DFT results

Formula & Case & Functional & Remark & Result \\
\hline
amorphous In-Ga-O with In:Ga = 3:1 & O atom (bonded to 1 In and 2 Ga; 3.66 Å from the defect) at interstitial H (charge +1; as a hydroxyl; nearest metals Ga at 2.2 Å, In at 2.6 Å, In at 2.6 Å, In at 2.7 Å and In at 2.7 Å) & LAK on r²SCAN geometries & such values missed their lab check; a learned potential made the glass & ¹⁷O quadrupolar coupling constant C_Q 4.54 MHz \\
amorphous In-Ga-Zn oxide (In:Ga:Zn = 2:1:2) & O atom (bonded to 2 In, 1 Ga and 1 Zn; 3.39 Å from the defect) at an O vacancy holding one H (charge -1; as H on metal; the missing O was bonded to 3 In and 1 Ga; nearest metals Ga at 1.8 Å, In at 2.2 Å, In at 2.4 Å, In at 2.5 Å and Ga at 3.4 Å) & LAK on r²SCAN geometries & such values missed their lab check; a learned potential made the glass; it may ionize in a larger cell; metals trap two of the electrons, and in HSE06 such forms are almost never as stable as charge +1; the sign means little, as η is near 1 & ¹⁷O quadrupolar coupling constant C_Q 1.32 MHz \\
amorphous In-Zn-O with In:Zn = 1:3 & O atom (neighbours Zn at 1.95 Å (which has 5 O), Zn at 2.00 Å (4 O), In at 2.11 Å (5 O), In at 2.28 Å (5 O); 3.44 Å from the defect) at an O vacancy holding one H (charge -1; as H on metal; the missing O was bonded to 1 In and 3 Zn; nearest metals Zn at 1.9 Å, Zn at 2.0 Å, Zn at 2.1 Å, In at 2.2 Å and Zn at 3.1 Å) & DFT-r2SCAN & such values missed their lab check; a learned potential made the glass; it may ionize in a larger cell; metals trap two of the electrons, and in HSE06 such forms are almost never as stable as charge +1 & ¹⁷O quadrupolar coupling constant C_Q 1.88 MHz; quadrupole asymmetry parameter η 0.28 \\
amorphous mixed oxide of indium, gallium and zinc in the atomic proportions 1:3:2 & O atom (bonded to 1 In, 1 Ga and 2 Zn at 1.91 to 2.16 Å), defect-free, quenched sample 8 & r²SCAN with semicore states & such values missed their lab check; a learned potential made the glass & ¹⁷O quadrupolar coupling constant C_Q 3.43 MHz \\
amorphous mixed oxide of indium, gallium and zinc in the atomic proportions 10:1:1 & O atom (bonded to 3 In and 1 Zn; 3.07 Å from the defect) at an O vacancy with one H 2.5 Å away (charge -1; as H on metal; the missing O was bonded to 3 In and 1 Ga; the metals nearest to the vacant site are Ga at 1.6 Å, In at 2.1 Å, In at 2.2 Å, In at 2.4 Å and In at 3.6 Å) & HSE06 on r²SCAN geometries & such values missed their lab check; a learned potential made the glass; the structure isn't a minimum in HSE06; metals trap two of the electrons, and in HSE06 such forms are almost never as stable as charge +1 & ¹⁷O quadrupolar coupling constant C_Q 3.37 MHz \\
amorphous mixed oxide of indium, gallium and zinc in the atomic proportions 2:3:1 & O atom (bonded to 1 In and 1 Ga; 3.86 Å from the defect) at interstitial H (charge +1; as a hydroxyl; nearest metals Ga at 2.6 Å, In at 2.7 Å, In at 2.7 Å, Zn at 3.2 Å and Ga at 3.2 Å) & DFT-r2SCAN & such values missed their lab check; a learned potential made the glass; includes a lasting rearrangement of the glass & ¹⁷O quadrupolar coupling constant C_Q -6.19 MHz; quadrupole asymmetry parameter η 0.70 \\
amorphous mixed oxide of indium, gallium and zinc in the atomic proportions 2:1:3 & O atom (bonded to 1 In and 3 Zn; 2.79 Å from the defect) at interstitial H (charge -1; as H on metal; nearest metals Zn at 1.7 Å, Zn at 1.7 Å, Zn at 2.6 Å, Zn at 2.7 Å and Zn at 3.0 Å) & HSE06 on r²SCAN geometries & such values missed their lab check; a learned potential made the glass; usually not the lowest form at this charge; includes a lasting rearrangement of the glass & ¹⁷O quadrupolar coupling constant C_Q -1.84 MHz \\
amorphous In-Zn-O with In:Zn = 1:2 & O atom (bonded to 1 In and 3 Zn; 2.93 Å from the defect) at an O vacancy with one H 2.9 Å away (charge -1; as H on metal; the missing O was bonded to 1 In and 3 Zn; the metals nearest to the vacant site are Zn at 1.5 Å, Zn at 1.6 Å, Zn at 1.9 Å, In at 2.7 Å and In at 2.9 Å) & LAK on r²SCAN geometries & such values missed their lab check; a learned potential made the glass; metals trap two of the electrons, and in HSE06 such forms are almost never as stable as charge +1 & ¹⁷O quadrupolar coupling constant C_Q 1.19 MHz \\
amorphous mixed oxide of indium, gallium and zinc in the atomic proportions 1:2:1 & O atom (bonded to 2 In and 1 Ga; 3.01 Å from the defect) at interstitial H (charge -1; as H on metal; nearest metals Ga at 1.6 Å, Zn at 2.2 Å, Zn at 2.6 Å, Ga at 3.1 Å and Ga at 3.2 Å) & LAK on r²SCAN geometries & such values missed their lab check; a learned potential made the glass; usually not the lowest form at this charge; includes a lasting rearrangement of the glass & ¹⁷O quadrupolar coupling constant C_Q 4.91 MHz \\
amorphous mixed oxide of indium, gallium and zinc in the atomic proportions 4:1:1 & O atom (bonded to 3 In and 1 Zn at 2.02 to 2.28 Å), defect-free, quenched sample 6 & LAK on r²SCAN geometries & such values missed their lab check; a learned potential made the glass & ¹⁷O quadrupolar coupling constant C_Q 2.51 MHz \\
amorphous Ga-Zn-O with Ga:Zn = 1:1 & O atom (bonded to 2 Ga and 1 Zn; 3.15 Å from the defect) at interstitial H (charge -1; as a hydroxyl; nearest metals Zn at 2.2 Å, Zn at 2.3 Å, Zn at 2.4 Å, Zn at 2.5 Å and Zn at 2.8 Å) & HSE06 on r²SCAN geometries & such values missed their lab check; a learned potential made the glass; metals trap two of the electrons; includes a lasting rearrangement of the glass & ¹⁷O quadrupolar coupling constant C_Q 5.57 MHz \\
amorphous mixed oxide of indium, gallium and zinc in the atomic proportions 1:3:6 & O atom (bonded to 1 Ga and 2 Zn; to 1 Ga and 3 Zn without the defect; 3.93 Å from the defect) at an O vacancy with one H 2.3 Å away (charge -1; as H on metal; the missing O was bonded to 1 Ga and 3 Zn; the metals nearest to the vacant site are Ga at 1.5 Å, Zn at 1.7 Å, Zn at 1.7 Å, Zn at 2.6 Å and In at 3.4 Å) & HSE06 on r²SCAN geometries & such values missed their lab check; a learned potential made the glass; metals trap two of the electrons, and in HSE06 such forms are almost never as stable as charge +1 & ¹⁷O quadrupolar coupling constant C_Q 4.30 MHz \\